r2SCAN+rVV10 with HSE06 band edges run on Na2PbI4 (Cmmm, #65), H_i center (remark: further charges may be stable) finished: transition level (+1/−1) above Ev = 1.64 eV, transition level (+1/−1) below Ec = 1.93 eV
r2SCAN run on Nb4Mo3Ru (Pmmm, #47), (011) surface, outermost layer half a plane of NbRu, subsurface NbMo finished: surface formation energy = 3.15 J/m²
r2SCAN+rVV10 run on Zn3TeSe2 (Cc, #9), small hole polaron (remark: no self-trapped carrier was found) finished: polaron self-trapping energy = 0.00 eV
r2SCAN+U+rVV10 run on chromium tetrafluoride (CrF4) (C2/c, #15), (310) surface, outermost layer F, subsurface half a plane of F, F, half a plane of F, F, F, Cr2F, 2 F, half a plane of F, F, 2 Cr, 3 F, half a plane of F and F finished: displacement of surface fluorine atoms away from the middle of the slab = 0.02 angstrom
r2SCAN run on monoclinic copper niobate (P21/c, #14), (011) surface, outermost layer O, subsurface O, Nb, O, NbO, 2 O, O and Nb finished: Cu magnetic moment (topmost sites, within atomic spheres) = 0.65 Bohr magnetons
r2SCAN with HSE06 band edges run on ZnRhF5 (C2/c, #15), In_Zn center (remark: further charges may be stable) finished: number of unpaired electrons in the +1 charge state = 0.00, number of unpaired electrons in the 0 charge state = 1
r2SCAN run on alpha-PbO2-type magnesium fluoride finished: shortest Mg–F bond length = 1.96 angstrom
r2SCAN+rVV10 with HSE06 band edges run on 1T-hafnium disulfide (P-3m1, #164), Dy_Hf center (remark: 4f levels left out) finished: acceptor level (0/−1) above Ev = 0.03 eV, acceptor level (0/−1) below Ec = 1.83 eV